DFT results

compound; system; functional; result
gaseous Mo(PH3)⁺; sextet, cation of: (phosphine)molybdenum; ωB97X-D3(BJ); Mo-P distance 2.514 Å
gaseous Mo(PF3)⁺; sextet, cation of: (trifluorophosphine)molybdenum; ωB97X-D3(BJ); Mo-P distance 2.513 Å
gaseous Mo(PMe3)2⁺; sextet, cation of: bis(trimethylphosphine)molybdenum; ωB97X-D3(BJ); "Mo-P distance (center to ligand) 2.568 Å; P-Mo-P angle 180 degrees"